Computed values

r2SCAN predicts that hafnium zirconium osmium silicide (HfZr3Os3Si2) (space group P-62m) has a density of 11.50 g/cm³, a cohesive energy of 7.06 eV/atom and a states at Fermi level of 0.624 per eV per atom. r2SCAN predicts that Al4Mg2N8SiZr (space group P1) has a density of 3.57 g/cm³. r²SCAN+rVV10 gives Sr2Y2CP2 (space group P4/nmm) a density of 3.57 g/cm³, an energy above competing phases of 37 meV/atom, a cohesive energy of 5.02 eV/atom and a states at Fermi level of 0.24 per eV per atom. r²SCAN+U predicts that lanthanum magnesium nickel oxide (La2MgNiO5) (space group P2_1/m) has a density of 6.00 g/cm³ and an energy above competing phases of 60 meV/atom. r2SCAN gives Sr2Ca3O5 (space group R-3m) a density of 4.13 g/cm³, an energy above competing phases of 27 meV/atom and a cohesive energy of 5.50 eV/atom. r²SCAN+rVV10 gives La3RuAs5 (space group Cmce) (no spin) a density of 6.58 g/cm³, a cohesive energy of 5.12 eV/atom and a states at Fermi level of 0.406 per eV per atom. r²SCAN+U gives strontium nickel oxide (Sr3NiO4) (space group Immm) a density of 5.37 g/cm³ and an energy above competing phases of 71 meV/atom. r2SCAN gives BaTaAg intermetallic (space group P2_1/m) a density of 7.90 g/cm³, an energy above competing phases of 89 meV/atom, a cohesive energy of 4.38 eV/atom and a states at Fermi level of 0.86 per eV per atom. r2SCAN predicts that SrCr2As2 (space group P-3m1) has a density of 4.92 g/cm³, a cohesive energy of 3.58 eV/atom and a states at Fermi level of 0.312 per eV per atom. r2SCAN predicts that Ba3S2Te (space group Pnma) has a density of 4.56 g/cm³, an energy above competing phases of 40 meV/atom and a cohesive energy of 4.66 eV/atom. r²SCAN+rVV10 predicts that Zn3O2Te (space group P1) has a density of 5.65 g/cm³, an energy above competing phases of 71 meV/atom, a cohesive energy of 3.43 eV/atom and a states at Fermi level of 0.09 per eV per atom. r²SCAN+U gives Cu2GeO4 (space group P4_2/mcm) a density of 5.37 g/cm³ and an energy above competing phases of 93 meV/atom. r2SCAN predicts that OSi2Ti5 (space group C2/m) has a density of 4.63 g/cm³, an energy above competing phases of 47 meV/atom, a cohesive energy of 5.67 eV/atom and a states at Fermi level of 0.52 per eV per atom. r²SCAN+rVV10 gives Ge2Se7W (space group P2) a density of 5.51 g/cm³, an energy above competing phases of 34 meV/atom and a cohesive energy of 3.87 eV/atom. PBEsol gives nickel titanium nitride (Ni2Ti3N3) (space group I4/mmm) a density of 6.42 g/cm³, an energy above competing phases of 84 meV/atom and a states at Fermi level of 0.75 per eV per atom. r2SCAN predicts that Hf3B (space group Pmn21) has a density of 12.86 g/cm³, an energy above competing phases of 7 meV/atom, a cohesive energy of 6.71 eV/atom and a states at Fermi level of 0.40 per eV per atom.